Relaxed structures from a DFT study of interstitial Si near the interface of HfO2/SiO2 on Si(001)

They can include metastable forms and reference structures, such as a clean host or a free molecule. Learned potentials proposed many of the starting structures, and made any amorphous part.

A periodic cell (H4Hf33O130Si123, charge +1, net moment 1 μB), relaxed in r2SCAN:
290
Lattice="10.8885 0 0 0 10.8885 0 1.0762 -0.3654 37.9438" pbc="T T T"
O 2.866 2.735 0.108
O 8.328 8.116 0.169
Si 4.043 3.861 0.274
Si 9.469 9.274 0.257
Si 1.604 1.74 0.397
Si 2.011 7.05 0.369
Si 4.109 9.387 0.392
Si 7.213 6.975 0.482
Si 7.522 1.804 0.553
Si 9.191 3.582 0.583
Si 0.249 8.15 1.529
Si 2.835 0.054 1.587
Si 5.683 2.783 1.633
Si 8.49 0.024 1.7
Si 3.038 5.465 1.708
Si 5.64 8.199 1.72
Si 0.112 2.77 1.831
Si 8.319 5.388 1.777
Si 4.277 1.379 2.953
Si 9.792 6.796 2.98
Si 1.539 9.536 2.977
Si 7.038 9.575 3.027
Si 6.935 4.106 3.137
Si 1.568 4.16 3.054
Si 4.353 6.808 3.11
Si 9.793 1.3 3.173
Si 8.408 8.168 4.348
Si 5.633 0.029 4.362
Si 2.935 2.738 4.355
Si 8.356 2.709 4.417
Si 0.22 5.492 4.422
Si 2.919 8.192 4.364
Si 5.653 5.468 4.513
Si 0.264 10.839 4.471
Si 4.289 9.544 5.742
Si 1.612 1.372 5.768
Si 6.987 1.366 5.758
Si 4.258 4.082 5.779
Si 9.738 4.093 5.754
Si 1.574 6.849 5.76
Si 7.063 6.837 5.784
Si 9.74 9.501 5.772
Si 2.953 0.016 7.139
Si 8.366 -0.001 7.088
Si 0.217 2.728 7.108
Si 5.643 2.729 7.116
Si 8.397 5.45 7.142
Si 2.915 5.473 7.109
Si 0.209 8.162 7.141
Si 5.663 8.19 7.115
Si 4.318 1.377 8.499
Si 9.718 1.362 8.454
Si 1.566 4.115 8.464
Si 7.003 4.083 8.478
Si 4.295 6.809 8.471
Si 9.748 6.809 8.513
Si 1.571 9.528 8.482
Si 7.03 9.548 8.475
Si 5.693 0.017 9.843
Si 11.057 -0.018 9.809
Si 8.349 2.706 9.833
Si 2.959 2.785 9.807
Si 5.648 5.444 9.84
Si 2.948 8.174 9.84
Si 8.367 8.179 9.849
Si 11.104 5.442 9.856
Si 1.569 1.384 11.047
Si 9.693 4.087 11.17
Si 1.583 6.81 11.203
Si 6.987 6.821 11.195
Si 4.354 9.529 11.178
Si 9.702 9.536 11.24
Si 7.02 1.354 11.26
Si 4.314 4.102 11.25
Si 2.97 0.086 12.375
Si 11.076 2.664 12.41
Si 8.346 5.472 12.538
Si 5.668 2.72 12.633
Si 2.964 5.502 12.595
Si 5.673 8.169 12.618
Si 11.101 8.169 12.552
Si 8.319 -0.044 12.668
Si 1.535 4.036 13.724
Si 1.668 9.599 13.706
Si 4.27 1.308 13.92
Si 9.784 1.327 13.876
Si 9.718 6.825 13.917
Si 7.018 4.124 13.973
Si 4.251 6.898 14.046
Si 6.986 9.482 14.134
Si 0.533 0.166 15.108
Si 2.606 2.482 15.075
Si 8.738 2.987 15.119
Si 10.932 5.2 15.053
Si 3.266 8.762 15.193
Si 5.079 10.392 15.226
Si 5.859 5.731 15.293
Si 8.206 7.849 15.439
O 1.544 1.353 15.611
O 9.84 4.095 15.661
O 7.039 6.754 15.777
H 0.812 5.838 16.147
O 8.165 2.21 16.445
O 3.043 3.23 16.46
O 11.131 10.201 16.489
H 5.35 -0.07 16.632
O 5.165 5.275 16.708
O 2.457 8.636 16.656
O 8.852 8.135 16.94
Si 1.23 9.342 17.464
Si 7.907 2.681 17.953
Si 2.523 3.377 17.976
O 6.453 3.398 18.001
O 1.039 4.065 18.037
O 9.947 5.942 17.978
Si 5.308 4.543 18.12
Si 9.735 7.536 18.162
O 11.188 8.239 18.196
O 9.216 3.494 18.47
Si 10.468 4.541 18.612
O 1.878 10.283 18.612
O 2.442 1.957 18.723
O 3.808 4.156 18.652
O 7.71 1.364 18.869
O 5.932 5.482 19.299
Si 1.795 0.722 19.517
O 8.978 7.797 19.615
O 11.108 1.088 19.817
O 6.564 10.136 20.021
Si 7.431 0.596 20.227
O 10.702 4.773 20.191
Si 5.13 2.148 20.803
Si 6.427 5.179 20.798
O 2.519 0.513 20.938
O 8.835 0.316 20.96
O 7.831 4.485 21.108
Si 10.27 1.033 21.175
Si 9.22 8.016 21.205
O 6.656 1.547 21.39
O 5.275 4.045 21.45
Hf 6.002 8.799 21.353
O 6.357 6.634 21.503
O 3.401 5.85 21.644
O 10.396 8.974 21.57
Hf 9.769 4.508 21.839
O 10.084 2.478 21.949
O 4.144 8.326 21.865
O 9.325 6.597 22.049
O 7.871 8.562 22.044
O 2.802 3.252 22.183
Si 3.863 4.441 22.25
O 1.57 7.706 22.153
O 10.987 0.295 22.416
Si 3.049 7.254 22.378
O 5.476 10.332 22.599
Hf 3.159 1.089 22.709
Hf 0.722 9.261 23.13
O 11.315 4.868 23.162
Hf 7.614 6.681 23.341
O 2.616 9.991 23.308
Hf 6.598 0.879 23.66
O 1.601 1.853 23.723
O 4.973 2.03 23.683
O 6.472 5.053 23.785
O 8.377 1.977 23.924
O 3.837 4.667 23.877
Hf 10.467 1.554 24.036
O 8.872 4.899 23.96
O 3.382 7.268 24.044
O 5.907 7.681 24
Hf 1.844 3.854 24.219
Hf 4.438 9.274 24.16
O 11.489 7.857 24.661
Hf 10.446 6.069 24.759
O 8.758 7.485 24.791
O 10.672 10.612 24.777
O 6.245 10.191 24.934
Hf 7.503 3.648 24.996
Hf 5.075 5.989 24.992
O 3.758 0.365 25.088
O 11.015 3.112 25.287
O 1.397 5.515 25.492
O 6.625 1.682 25.597
Hf 4.559 2.23 25.799
O 2.734 3.031 25.922
O 5.614 4.049 25.895
Hf 2.179 7.345 26.028
O 3.749 8.796 26.047
O 6.729 6.293 26.298
O 3.786 6.052 26.503
O 8.607 9.793 26.549
O 9.811 6.025 26.624
Hf 6.815 -0.242 26.839
Hf 8.321 7.614 26.805
Hf 10.53 10.427 26.828
O 1.473 0.792 26.86
O 8.018 3.776 26.88
O 1.304 9.134 26.885
Hf 3.03 10.488 26.934
O 9.933 1.47 27.022
Hf 0.96 2.727 27.206
O 4.732 0.87 27.381
O 6.516 8.796 27.573
Hf 6.533 4.923 27.88
O 9.992 7.978 28.031
O 1.982 6.929 28.084
O 7.302 1.14 28.228
O 10.406 3.938 28.207
O 2.27 3.804 28.333
Hf 8.897 2.517 28.387
O 4.94 3.631 28.376
Hf 3.392 5.488 28.5
O 8.033 6.2 28.536
Hf 9.966 5.873 28.776
O 5.25 6.369 28.843
O 2.784 9.745 28.888
O 10.64 10.358 28.892
Hf 0.856 8.531 29.004
Hf 5.626 1.895 29.227
O 0.944 1.888 29.337
O 7.321 3.502 29.394
Hf 5.784 8.31 29.412
O 5.447 10.48 29.658
O 3.756 1.521 29.897
O 11.095 6.947 30.114
Hf 2.377 2.979 30.222
O 9.306 1.916 30.272
O 2.955 5.111 30.383
O 7.399 8.187 30.382
Hf 3.649 10.375 30.535
Hf 10.92 0.511 30.608
O 9.55 4.703 30.73
O 4.416 8.471 30.887
O 0.919 9.379 30.902
O 5.858 2.547 31.232
Hf 7.945 3.275 31.407
O 1.961 0.882 31.596
O 1.061 3.714 31.641
Si 10.585 4.53 31.954
Si 7.724 8.409 31.953
O 3.501 3.384 32.087
O 7.08 4.955 32.066
O 9.186 7.849 32.21
Hf 11.177 7.887 32.168
O 9.886 0.118 32.276
O 2.407 7.227 32.259
O 7.475 9.963 32.293
Si 4.843 2.615 32.519
Hf 2.527 5.201 32.473
O 7.804 1.717 32.602
O 11.247 5.832 32.627
O 3.221 9.851 32.686
O 6.506 7.606 32.769
Si 8.407 0.261 32.916
O 4.283 1.117 32.855
O 4.729 5.956 32.943
Si 2.762 0.491 32.989
O 9.752 3.61 33.04
Hf 4.064 7.964 32.981
Si 6.38 5.95 33.099
O 5.455 3.329 33.845
O 11.2 8.745 33.939
O 1.934 0.789 34.301
O 2.443 5.211 34.422
O 8.252 0.078 34.533
O 7.19 5.839 34.504
Si 9.98 3.448 34.714
O 3.414 7.624 34.819
O 11.508 2.891 35.034
O 8.78 2.521 35.225
O 9.257 7.477 35.227
O 3.488 2.553 35.301
O 9.644 4.926 35.257
Si 1.957 1.97 35.43
Si 5.115 2.81 35.377
Si 10.751 8.153 35.37
O 6.195 1.578 35.513
Si 8.49 6.068 35.47
Si 2.437 6.46 35.452
Si 7.808 1.253 35.553
O 11.818 6.989 35.717
O 5.442 3.821 36.61
O 10.809 9.236 36.602
O 1.862 1.282 36.889
O 2.861 5.886 36.907
O 8.167 0.792 37.044
O 7.871 5.993 36.965
H 5.832 9.589 37.121
H 10.744 3.634 37.19
O 4.102 7.884 37.86

A periodic cell (H4Hf33O130Si123, charge +1, net moment 1 μB), relaxed in r2SCAN:
290
Lattice="10.8885 0 0 0 10.8885 0 1.0762 -0.3654 37.9438" pbc="T T T"
O 2.855 2.755 0.082
O 8.318 8.134 0.171
Si 4.033 3.881 0.252
Si 9.466 9.284 0.268
Si 1.605 1.744 0.371
Si 2.013 7.058 0.366
Si 4.105 9.398 0.371
Si 7.519 1.815 0.544
Si 7.216 6.979 0.48
Si 9.19 3.596 0.56
Si 0.251 8.163 1.524
Si 2.838 0.071 1.568
Si 5.678 2.807 1.61
Si 8.489 0.044 1.698
Si 3.042 5.481 1.704
Si 5.637 8.213 1.7
Si 0.113 2.784 1.802
Si 8.33 5.401 1.769
Si 4.274 1.405 2.933
Si 1.56 4.179 3.034
Si 9.791 6.817 2.973
Si 1.539 9.561 2.961
Si 7.03 9.596 3.011
Si 6.932 4.129 3.117
Si 4.352 6.833 3.099
Si 9.794 1.329 3.159
Si 5.63 0.059 4.343
Si 2.932 2.766 4.335
Si 2.918 8.223 4.348
Si 8.405 8.196 4.332
Si 8.354 2.74 4.399
Si 0.221 5.517 4.408
Si 0.266 -0.019 4.453
Si 5.657 5.496 4.495
Si 1.609 1.407 5.75
Si 6.982 1.402 5.736
Si 9.731 4.128 5.736
Si 1.571 6.884 5.741
Si 4.284 9.581 5.724
Si 4.254 4.116 5.756
Si 7.06 6.871 5.768
Si 9.736 9.536 5.751
Si 8.364 0.042 7.063
Si 2.951 0.056 7.122
Si 0.213 2.768 7.086
Si 5.636 2.766 7.095
Si 2.917 5.514 7.085
Si 8.395 5.489 7.125
Si 0.206 8.201 7.12
Si 5.661 8.23 7.093
Si 9.714 1.406 8.43
Si 1.563 4.161 8.433
Si 4.288 6.858 8.45
Si 7.024 9.599 8.446
Si 4.312 1.42 8.484
Si 6.992 4.127 8.452
Si 9.743 6.856 8.494
Si 1.566 9.573 8.461
Si 11.054 0.031 9.788
Si 5.688 0.059 9.824
Si 2.947 2.834 9.784
Si 8.341 2.753 9.802
Si 5.643 5.497 9.813
Si 11.112 5.495 9.827
Si 2.946 8.229 9.821
Si 8.364 8.243 9.819
Si 1.559 1.436 11.031
Si 9.691 4.142 11.12
Si 7.018 1.398 11.232
Si 4.298 4.161 11.217
Si 1.58 6.871 11.182
Si 6.974 6.898 11.153
Si 4.346 9.583 11.172
Si 9.697 9.594 11.222
Si 2.967 0.152 12.369
Si 11.048 2.715 12.378
Si 8.365 5.565 12.457
Si 11.102 8.236 12.533
Si 5.656 2.775 12.578
Si 2.961 5.569 12.574
Si 5.662 8.218 12.614
Si 8.315 0.01 12.655
Si 1.505 4.105 13.664
Si 1.661 9.666 13.703
Si 7.023 4.221 13.835
Si 4.27 1.39 13.907
Si 9.766 1.391 13.874
Si 9.712 6.895 13.888
Si 4.239 6.95 14.059
Si 6.979 9.536 14.123
Si 2.585 2.582 15.024
Si 8.689 3.1 15.028
Si 10.915 5.261 15.019
Si 0.532 0.245 15.105
Si 5.885 5.751 15.234
Si 3.264 8.842 15.197
Si 5.079 10.467 15.208
Si 8.198 7.895 15.429
O 1.551 1.437 15.577
O 9.806 4.168 15.612
O 7.033 6.794 15.756
H 0.778 5.878 16.137
O 7.945 2.423 16.317
O 2.962 3.426 16.369
O 11.138 10.301 16.5
H 5.356 -0.002 16.615
O 5.288 5.124 16.621
O 2.473 8.759 16.672
O 8.851 8.16 16.932
Si 1.227 9.436 17.481
Si 7.864 2.703 17.884
Si 2.506 3.47 17.912
O 1.017 4.129 18.087
Si 5.308 4.547 18.105
O 9.944 6.001 18.069
O 6.4 3.341 18.237
Si 9.739 7.604 18.173
O 11.194 8.295 18.165
O 9.177 3.531 18.363
O 2.499 1.984 18.512
O 7.857 1.268 18.624
O 3.787 4.232 18.601
Si 10.422 4.555 18.628
O 1.817 10.352 18.677
O 5.897 5.619 19.193
Si 1.951 0.846 19.494
O 8.996 7.937 19.618
O 11.359 1.357 20.002
Si 7.617 0.792 20.14
O 10.549 4.649 20.237
O 6.598 10.415 20.158
Si 6.237 5.311 20.729
O 9.051 0.333 20.769
O 2.922 0.67 20.767
O 7.512 4.216 20.995
Si 10.391 1.089 21.247
Si 9.153 8.027 21.228
Hf 5.989 8.953 21.326
Si 6.78 2.68 21.411
O 5.113 4.311 21.396
O 6.428 6.728 21.431
O 3.149 5.878 21.578
O 4.157 8.297 21.581
O 10.29 8.929 21.799
O 9.157 6.522 21.929
Hf 9.762 4.492 21.966
O 10.01 2.44 22.149
O 2.714 3.228 22.128
O 1.575 7.826 22.084
O 7.828 8.602 22.073
Si 3.693 4.488 22.154
Si 3.051 7.34 22.259
O 11.181 0.292 22.417
Hf 3.058 1.098 22.685
O 5.577 10.262 22.771
O 7.174 2.631 23.021
O 11.284 4.895 23.163
Hf 0.748 9.237 23.198
O 2.699 10.009 23.254
Hf 7.546 6.812 23.372
O 4.691 1.791 23.668
O 6.341 5.214 23.653
O 1.626 1.829 23.822
O 3.711 4.718 23.798
Hf 6.747 0.696 23.891
O 8.787 4.93 23.935
O 3.403 7.352 23.939
O 8.663 0.66 23.991
O 5.884 7.778 24.088
Hf 10.509 1.362 24.177
Hf 1.812 3.82 24.243
Hf 4.38 9.34 24.323
O 11.514 7.773 24.693
Hf 10.409 6.026 24.809
O 8.814 7.508 24.789
Hf 7.241 3.781 24.861
Hf 4.945 6.037 24.91
O 10.977 10.463 24.907
O 3.57 0.25 25.301
O 10.953 3.086 25.286
O 6.043 10.225 25.315
O 6.591 1.867 25.494
O 1.36 5.455 25.541
Hf 4.481 2.127 25.707
O 5.435 4.09 25.762
O 2.695 3.028 25.94
O 6.776 6.174 26.146
Hf 2.107 7.305 26.127
O 3.663 8.727 26.16
O 3.751 6.067 26.514
O 9.781 5.97 26.658
O 8.495 9.757 26.716
O 7.915 3.713 26.805
Hf 8.317 7.578 26.796
Hf 10.429 10.355 26.893
O 1.426 0.771 27.019
O 9.888 1.42 26.962
O 1.25 9.084 27.014
Hf 2.943 10.442 27.079
Hf 0.923 2.701 27.21
Hf 6.575 10.414 27.243
O 4.731 0.919 27.407
O 6.554 8.438 27.593
Hf 6.524 4.91 27.766
O 1.894 6.83 28.147
O 9.953 7.92 28.067
O 10.355 3.896 28.206
O 7.246 1.113 28.294
Hf 8.829 2.494 28.298
O 4.887 3.662 28.261
O 2.252 3.69 28.382
Hf 3.338 5.385 28.492
O 7.968 6.168 28.523
Hf 9.914 5.83 28.809
O 5.203 6.211 28.863
O 10.563 10.322 28.934
Hf 5.603 2.059 29.13
Hf 11.661 8.487 29.089
O 2.658 9.685 29.072
O 5.444 10.104 29.218
O 7.275 3.523 29.338
O 0.887 1.852 29.393
Hf 5.886 8.015 29.457
O 3.849 1.422 29.909
O 9.227 1.909 30.225
O 11.024 6.887 30.171
Hf 2.359 2.853 30.272
O 2.983 5.007 30.396
O 7.504 8.08 30.453
Hf 3.814 10.274 30.49
Hf 10.859 0.486 30.635
O 9.526 4.676 30.732
O 4.56 8.409 30.931
O 11.613 9.342 30.979
O 5.819 2.606 31.185
Hf 7.916 3.251 31.366
O 1.958 0.86 31.565
O 1.04 3.679 31.627
Si 10.564 4.486 31.953
Si 7.728 8.381 32.022
O 3.452 3.302 32.147
O 7.093 4.957 32.055
O 2.414 7.182 32.236
Hf 11.146 7.835 32.236
O 9.835 0.192 32.327
O 7.447 9.953 32.263
O 9.171 7.832 32.377
Si 4.845 2.584 32.508
Hf 2.505 5.151 32.468
O 7.7 1.712 32.585
O 3.241 9.806 32.594
O 11.237 5.769 32.653
O 4.331 1.053 32.796
O 6.497 7.59 32.83
Si 8.338 0.274 32.919
Si 2.79 0.449 32.927
O 9.729 3.555 33.024
O 4.738 5.916 32.956
Hf 4.064 7.908 32.998
Si 6.391 5.918 33.116
O 5.461 3.298 33.831
O 11.243 8.723 33.984
O 1.991 0.738 34.263
O 2.439 5.194 34.422
O 8.165 0.061 34.527
O 7.209 5.793 34.514
Si 9.974 3.4 34.695
O 3.401 7.604 34.828
O 11.501 2.827 34.994
O 8.766 2.486 35.215
O 9.658 4.883 35.242
O 3.48 2.543 35.274
O 9.278 7.444 35.253
Si 1.964 1.924 35.391
Si 5.1 2.812 35.369
Si 10.765 8.131 35.404
O 6.168 1.578 35.545
Si 8.512 6.032 35.475
Si 2.435 6.431 35.464
Si 7.776 1.238 35.564
O 11.821 6.959 35.76
O 5.42 3.845 36.585
O 10.817 9.235 36.614
O 1.873 1.252 36.859
O 2.88 5.866 36.915
O 8.159 0.776 37.047
O 7.894 5.964 36.97
H 5.822 9.595 37.095
H 10.741 3.642 37.165
O 4.093 7.898 37.844

A periodic cell (H4Hf33O130Si123, charge +2), relaxed in r2SCAN:
290
Lattice="10.8885 0 0 0 10.8885 0 1.0762 -0.3654 37.9438" pbc="T T T"
O 2.874 2.723 0.078
O 8.345 8.098 0.139
Si 4.045 3.854 0.275
Si 9.471 9.271 0.252
Si 1.615 1.728 0.398
Si 2.021 7.055 0.384
Si 4.125 9.377 0.385
Si 7.222 6.97 0.484
Si 7.528 1.796 0.558
Si 9.203 3.574 0.576
Si 0.262 8.16 1.53
Si 2.856 0.047 1.582
Si 5.694 2.784 1.632
Si 8.503 0.02 1.701
Si 3.052 5.463 1.709
Si 5.658 8.199 1.72
Si 0.129 2.769 1.825
Si 8.339 5.384 1.769
Si 4.297 1.375 2.95
Si 9.812 6.794 2.976
Si 1.562 9.536 2.978
Si 7.059 9.571 3.03
Si 6.958 4.104 3.133
Si 1.586 4.156 3.053
Si 4.376 6.803 3.109
Si 9.817 1.296 3.168
Si 8.435 8.167 4.347
Si 5.66 0.031 4.362
Si 2.96 2.738 4.352
Si 8.383 2.708 4.413
Si 0.246 5.494 4.419
Si 2.946 8.192 4.362
Si 5.683 5.469 4.511
Si 0.293 10.843 4.471
Si 9.768 4.093 5.75
Si 4.32 9.544 5.74
Si 1.644 1.374 5.768
Si 7.018 1.365 5.755
Si 4.289 4.08 5.774
Si 1.605 6.848 5.758
Si 7.096 6.837 5.783
Si 9.772 9.5 5.769
Si 2.992 0.021 7.137
Si 8.402 0.001 7.086
Si 0.254 2.734 7.106
Si 5.678 2.733 7.113
Si 2.953 5.475 7.106
Si 8.434 5.453 7.14
Si 0.246 8.164 7.138
Si 5.702 8.195 7.112
Si 9.761 1.364 8.448
Si 4.361 1.379 8.5
Si 1.609 4.119 8.463
Si 7.042 4.085 8.472
Si 4.337 6.811 8.466
Si 9.789 6.812 8.512
Si 1.614 9.53 8.476
Si 7.072 9.55 8.476
Si 5.741 0.024 9.845
Si 11.103 -0.015 9.803
Si 8.394 2.71 9.823
Si 3.005 2.79 9.808
Si 5.696 5.453 9.835
Si 2.998 8.182 9.834
Si 11.153 5.451 9.855
Si 8.415 8.186 9.851
Si 1.617 1.382 11.043
Si 4.367 4.111 11.245
Si 9.741 4.09 11.157
Si 1.637 6.824 11.199
Si 7.038 6.826 11.195
Si 4.406 9.531 11.178
Si 9.757 9.543 11.243
Si 7.079 1.357 11.258
Si 3.022 0.088 12.375
Si 11.119 2.664 12.396
Si 8.407 5.477 12.53
Si 5.731 2.731 12.62
Si 3.022 5.52 12.586
Si 5.733 8.18 12.623
Si 11.165 8.184 12.557
Si 8.384 -0.034 12.675
Si 1.584 4.043 13.684
Si 1.73 9.611 13.731
Si 4.341 1.313 13.9
Si 9.849 1.336 13.892
Si 9.791 6.824 13.91
Si 7.088 4.126 13.964
Si 4.311 6.908 14.049
Si 7.062 9.488 14.141
Si 2.682 2.511 15.024
Si 11.001 5.194 15.044
Si 0.618 0.2 15.133
Si 8.802 2.996 15.131
Si 3.349 8.785 15.203
Si 5.157 10.411 15.222
Si 5.938 5.74 15.268
Si 8.291 7.842 15.44
O 1.632 1.395 15.621
O 9.908 4.102 15.675
O 7.112 6.762 15.77
H 0.896 5.819 16.138
O 3.14 3.338 16.364
O 8.232 2.229 16.465
O 11.233 10.258 16.544
H 5.415 -0.043 16.629
O 5.266 5.275 16.69
O 2.569 8.698 16.697
O 8.954 8.073 16.957
Si 1.316 9.361 17.488
Si 2.681 3.392 17.897
Si 8 2.677 17.984
O 10.112 5.9 18.024
O 6.57 3.436 18.061
O 1.173 3.991 18.078
Si 5.425 4.572 18.107
Si 9.86 7.49 18.162
O 11.293 8.229 18.199
O 2.734 1.886 18.508
O 9.339 3.458 18.498
O 3.922 4.176 18.626
Si 10.602 4.481 18.631
O 1.909 10.261 18.723
O 7.785 1.383 18.903
O 6.031 5.558 19.268
Si 2.063 0.785 19.445
O 9.125 7.726 19.641
O 0.659 1.429 19.948
O 6.916 10.043 19.952
Si 7.769 0.518 20.232
O 10.827 4.687 20.231
O 9.34 0.233 20.607
O 3.03 0.613 20.796
Si 4.422 1.811 20.789
Si 6.485 5.168 20.764
O 7.935 4.555 21.1
Hf 6.134 8.697 21.118
Si 10.575 1.078 21.164
Si 9.295 7.966 21.224
O 3.188 2.979 21.503
O 5.394 4.205 21.488
O 6.421 6.631 21.485
O 7.262 1.246 21.587
O 3.251 5.735 21.607
O 10.366 9.019 21.678
Hf 9.824 4.492 21.831
O 4.247 8.211 21.9
O 7.919 8.464 22.009
O 10.08 2.397 22.059
Si 3.894 4.324 22.057
O 9.448 6.576 22.113
O 1.627 7.76 22.09
Si 3.063 7.171 22.315
O 11.476 0.361 22.35
O 4.724 1.396 22.526
O 5.837 9.965 22.575
Hf 2.786 0.973 22.994
Hf 0.734 9.218 23.133
O 11.307 4.928 23.254
Hf 7.604 6.616 23.277
Hf 6.533 0.861 23.356
O 2.681 9.89 23.389
O 1.491 2.298 23.626
O 3.729 4.37 23.722
O 6.39 5.054 23.779
O 8.815 4.867 23.922
O 3.369 7.115 23.995
Hf 4.601 9.096 23.983
Hf 10.404 1.699 24.102
O 5.944 7.599 24.138
O 8.35 1.927 24.182
Hf 1.796 4.088 24.478
O 11.44 7.848 24.629
O 10.648 -0.188 24.711
O 5.927 2.201 24.753
Hf 10.317 6.093 24.782
O 8.688 7.452 24.784
Hf 7.388 3.649 24.928
O 3.478 0.851 25.018
Hf 5.019 5.941 25.002
O 6.049 10.373 24.979
O 10.916 3.175 25.409
O 1.233 5.627 25.686
O 3.67 8.92 25.867
O 5.486 4.2 26.006
Hf 2.136 7.442 25.999
Hf 4.441 2.416 26.142
O 2.613 3.174 26.11
O 6.656 6.258 26.331
O 3.676 6.102 26.495
O 8.487 9.713 26.527
O 9.646 5.963 26.637
O 1.348 0.829 26.846
Hf 8.229 7.535 26.805
O 1.191 9.164 26.815
Hf 10.397 10.434 26.773
Hf 2.917 10.548 26.811
O 7.835 3.634 26.856
Hf 6.626 10.439 26.879
O 9.833 1.452 27.012
O 4.704 0.692 27.31
Hf 0.839 2.735 27.317
O 6.39 8.637 27.592
Hf 6.423 4.832 27.877
O 9.889 7.92 28.046
O 7.203 1.061 28.081
O 1.954 7.068 28.088
O 4.911 3.25 28.156
O 10.246 3.906 28.24
Hf 8.76 2.46 28.359
O 2.142 3.879 28.427
Hf 3.203 5.587 28.528
O 7.909 6.125 28.567
Hf 9.839 5.842 28.825
O 2.68 9.803 28.776
O 5.137 6.233 28.857
O 10.532 10.359 28.851
Hf 11.621 8.547 28.977
Hf 5.603 1.702 29.298
O 0.891 1.889 29.355
O 7.2 3.42 29.403
Hf 5.694 8.181 29.454
O 5.378 10.406 29.65
O 3.689 1.462 29.875
O 11.046 6.927 30.093
O 9.209 1.863 30.238
Hf 2.345 2.964 30.27
O 2.971 5.097 30.418
O 7.323 8.145 30.395
Hf 3.505 10.317 30.478
Hf 10.843 0.498 30.592
O 9.483 4.686 30.747
O 4.27 8.405 30.823
O 0.888 9.378 30.862
O 5.788 2.491 31.243
Hf 7.878 3.253 31.419
O 1.908 0.87 31.584
O 1.01 3.715 31.635
Si 10.528 4.517 31.971
Si 7.675 8.385 31.962
O 3.448 3.347 32.113
O 7.002 4.931 32.056
O 9.145 7.831 32.182
Hf 11.141 7.872 32.17
O 9.838 0.097 32.263
O 2.351 7.205 32.277
O 7.433 9.942 32.285
Si 4.793 2.576 32.549
Hf 2.486 5.184 32.508
O 7.758 1.69 32.592
O 11.192 5.823 32.63
O 3.154 9.824 32.639
O 6.446 7.588 32.767
Si 8.363 0.238 32.925
O 4.236 1.08 32.873
Si 2.713 0.466 32.981
O 9.705 3.582 33.041
O 4.672 5.943 32.957
Hf 4.004 7.95 33.004
Si 6.326 5.926 33.112
O 5.428 3.304 33.849
O 11.155 8.732 33.924
O 1.893 0.761 34.296
O 2.402 5.202 34.442
O 8.212 0.057 34.533
O 7.161 5.822 34.496
Si 9.948 3.423 34.727
O 3.363 7.618 34.819
O 11.48 2.865 35.02
O 8.743 2.496 35.216
O 9.611 4.909 35.245
O 9.22 7.466 35.201
O 3.458 2.536 35.281
Si 1.931 1.944 35.434
Si 5.087 2.789 35.392
Si 10.707 8.148 35.37
O 6.164 1.552 35.515
Si 8.461 6.055 35.473
Si 2.392 6.451 35.478
Si 7.776 1.229 35.571
O 11.772 6.978 35.703
O 5.429 3.817 36.599
O 10.788 9.239 36.584
O 1.857 1.259 36.889
O 2.832 5.891 36.92
O 7.853 5.989 36.965
O 8.156 0.773 37.051
H 5.846 9.574 37.108
H 10.745 3.617 37.175
O 4.122 7.87 37.843
